Simulation summary

Calculations on cotunnite hafnium dioxide in Pnma, orthorhombic (uniaxial ε_[010] = -3%, ε⊥ = 0) with r²SCAN yield a total energy per atom referenced to zero strain of 10.97 meV per atom and an axial stress under uniaxial loading (tensile positive) of -12.35 GPa.
With HSE06, we obtain for Pd₈CuCo in Cmmm, orthorhombic (at 6 GPa) a calculated bandgap energy of 0.00 eV.
With HSE06, we obtain for Mg2Zn2S3Te in P3m1 an average volume per atom of 23.6 Å³/atom.
With HSE06, we obtain for MoTaC₂ in P6̄, hexagonal a calculated bandgap energy of 0.00 eV.
With mTASK, we obtain for InSc₃O₆ in P3̄m1, trigonal a calculated bandgap energy of 4.46 eV.
With r2SCAN+D3(BJ), we obtain for zirconium diselenide in R3m, rhombohedral (in the unit cell of MoSe₂) a density of states N(E) averaged over approximately EF ± 0.2 eV of 0.282 states/eV per atom and an average Fermi velocity of 2.662 10⁵ m/s.
With HSE06+BSE, we obtain for SnBaLi₂O₄ in I4̄2m, tetragonal a n_BSE(589 nm) of 2.020.
With LDA, we obtain for Sn₃SSe₅ in R3, rhombohedral (remark: doubtful: it includes the strain energy of another functional's geometry) an E_form of -0.32 eV atom⁻¹.
With HISS, we obtain for In₂NiLaSi in Imm2, orthorhombic (in the unit cell of LaPdIn₂Si) a density of states N(E) averaged over approximately EF ± 0.2 eV of 0.198 states/eV per atom.
With MACE-MPA-0 (machine-learned potential), we obtain for Al₅PdY in P4/mmm, tetragonal a VRH shear modulus G of 67.07 GPa, an E_VRH of 161.5 GPa, an elastic modulus C11 of 176.0 GPa, an elastic modulus C12 of 29.37 GPa, an elastic modulus C13 of 52.47 GPa and an elastic modulus C33 of 205.4 GPa.
With LDA, we obtain for AlBNP in Pmm2, orthorhombic a density of states N(E) averaged over approximately EF ± 0.2 eV of 0.164 states/eV per atom and an average Fermi velocity of 8.489 10⁵ m/s.
With r2SCAN+D3(BJ), we obtain for SnBaNa₂O₄ in I4̄2m, tetragonal a conduction-band effective mass of 0.41 m_e.
With r²SCAN, we obtain for In₈P₇As in F4̄3m, cubic a conduction-band effective mass of 0.06 m_e.
With r2SCAN+SOC, we obtain for InTi₂LaC in P4/mmm, tetragonal (remark: doubtful: the cells may be in different spin or electronic states, so their differences needn't come from the stated change) a density of states N(E) averaged over approximately EF ± 0.2 eV of 0.672 states/eV per atom.
With HSEsol, we obtain for InGa3NAs3 in Pm (+2% biaxial strain in the (010) plane) a density of states N(E) averaged over approximately EF ± 0.2 eV of 0.024 states/eV per atom, a total energy per atom referenced to zero strain of 9.699 meV per atom and a mean in-plane stress (negative in compression) of 3.753 GPa.
Calculations on Pb₂Cd₃STe₄ in R3m, rhombohedral (in the unit cell of Cd₃Hg₂STe₄) with r2SCAN+rVV10 yield a calculated bandgap energy of 0.75 eV.
Calculations on IrLaCa in I4mm, tetragonal with MACE-MPA-0 (machine-learned potential) yield an average volume per atom of 28.9 Å³/atom.
With PET-OMat-S (machine-learned potential), we obtain for MgAg2SnS4 in P-42m (-2% biaxial strain in the (001) plane) a total energy per atom referenced to zero strain of 3.126 meV per atom and a mean in-plane stress (negative in compression) of -1.040 GPa.
Calculations on ilmenite-type magnesium metastannate with PET-OMAD-S (machine-learned potential) yield a K0 of 148 GPa.
Calculations on HfAgCuMgTe₄ in I4̄, tetragonal with r2SCAN+D3(BJ) yield a direction-averaged optical dielectric constant of 8.020 and a n_avg (long-wavelength limit, mean over directions) of 2.832.
Calculations on ZnY2GeO6 in R-3 with QSGW yield a calculated Eg (direct) of 7.226 eV.
Calculations on NiZn₅O₆ in C2/m, monoclinic with HSE06 yield an average volume per atom of 9.7 Å³/atom.
With r2SCAN+SOC, we obtain for Hf₂Mg₃ in R3̄m, rhombohedral a density of states N(E) averaged over approximately EF ± 0.2 eV of 0.501 states/eV per atom.
Calculations on Cd₃MgSeTe₃ in Pmm2, orthorhombic (+2% uniaxial deformation along [010]) with optPBE-vdW yield a total energy per atom referenced to zero strain of 1.463 meV per atom and an axial stress under uniaxial loading (tensile positive) of 0.715 GPa.